DFT results

crystal & symmetry & case & theory & enthalpy of formation [eV/atom] \\
\hline
SrAu2ZnSn & #22 & chemically ordered, F222 & DFT (PBEsol) & -0.5 \\